Calculated properties

Lu2Fe3Co (P63/mmc) by r²SCAN -> net moment 1.19 μB per atom
InGaSe$_2$ (Pm, monoclinic) by DD-r2SCANH with spin-orbit coupling -> calculated band gap 1.63 eV
Rb3Mo2Br9 (R3m) by r2SCAN+U+rVV10 -> density 4.34 g/cm³, energy above competing phases 9 meV/atom
V$_2$GaN (P6$_3$/mmc, hexagonal) by r²SCAN -> volume 11.5 Å³ per atom
Sr$_9$FeO$_{10}$ (C2/m, monoclinic) by r2SCAN+U -> largest atomic moment 3.10 μB, magnetisation 0.00 T, lead of parallel spins over the best other order -16 meV per magnetic atom
monoclinic strontium zinc tungstate, gap: HSE06, wavelength: 589, thickness: 500 by r2SCAN with independent particles and HSE06's gap -> electronic permittivity by independent particles 4.33
Zr3Ir2Si (Fd-3m) by r²SCAN -> net moment 0.00 μB per atom
Hf3ZrO8 (Pm) by r²SCAN -> energy of formation -3.68 eV per atom
Ba$_3$GaSnH$_5$ (R3m, rhombohedral), gap: HSE06, wavelength: 589, thickness: 500 by r²SCAN -> calculated Kane energy of the transition across the least direct gap 11.05 eV
KCaO$_6$(O$_2$) (Iba2, orthorhombic) by r²SCAN -> volume 16.8 Å³ per atom
OsSi$_4$As$_3$P (P1, triclinic) by r²SCAN -> volume 18.3 Å³ per atom
A-type yttrium oxide by r²SCAN -> net moment 0.00 μB per atom
LiPmF$_4$ (I4$_1$/a, tetragonal) by HSE06 (remark: 4f levels left out) -> calculated band gap 10.21 eV
sodium ferrite (NaFeO$_2$) (C2, monoclinic), element: Fe by PBEsol+U+V (U and V by linear response) -> largest moment of an atom by PBEsol+U+V 3.61 μB
LiMn$_3$AsTe$_2$ (P2$_1$/m, monoclinic) by r²SCAN -> calculated least direct gap 1.77 eV
YbGa2 (P63/mmc) by PBE -> density 8.35 g/cm³, energy above competing phases -43 meV/atom, cohesive energy 2.88 eV/atom, states at Fermi level 0.37 per eV per atom
chromium tetraboride (CrB$_4$) (Pnnm, orthorhombic) by r²SCAN -> density 4.34 g/cm³, energy above competing phases -61 meV/atom, cohesive energy 5.92 eV/atom, states at Fermi level 0.07 per eV per atom [measured: density = 4.25 g/cm³ (orthorhombic)]
LiNdSeS (R3m), (10-17) surface by r²SCAN -> surface energy 0.43 J/m²
CsKAu2 (Fm-3m) by HSE06 -> calculated band gap 0.50 eV
RbLiSi$_2$ (Fd-3m, cubic) by HSE06 -> calculated band gap 1.49 eV
Pb$_2$Bi$_2$O$_4$Te (C2/m, monoclinic) by r2SCAN+rVV10 -> net moment 0.00 μB per atom
LuScSi$_2$O$_7$ (C2, monoclinic) by r²SCAN -> density 4.89 g/cm³, energy above competing phases 0 meV/atom, cohesive energy 6.88 eV/atom
KLi2P (Pmmn) by PBE -> volume 22.0 Å³ per atom
CsKHfF6 (P3m1) by HSE06 -> calculated least direct gap 9.20 eV, density 4.52 g/cm³, energy above competing phases 18 meV/atom